interstitial O near the interface of SiO2 on Si(110) (3.2 Å into the amorphous SiO2 from interface 1, bonded to 2 Si at charge 0, bonded to 1 H + 1 Si at charge -2) was studied in HISS (remark: one site in one model; shallow levels aren't counted), where its stable charge state throughout the Si band gap equals 0.00 e.

Si₂N₂O/Si(001) interface with a nearby oxygen vacancy (4.0 Å into the amorphous Si2N2O from interface 1, at a site bonded to 2 Si) was studied in HISS (remark: one site in one model; shallow levels aren't counted), where its stable charge state throughout the Si band gap equals 0.00 e.